Calculated properties

Al$_6$Re intermetallic [Cmcm], 0.2 at.% excess Al / PBEsol + dilute-defect thermodynamics (remark: the same calculation in r2SCAN missed its lab check on diffusion in compounds; a lower path may exist; may depend on the cell's size) / effective diffusion activation energy parallel to c at 300 °C, divacancy mechanism, including formation and migration terms 3.82 eV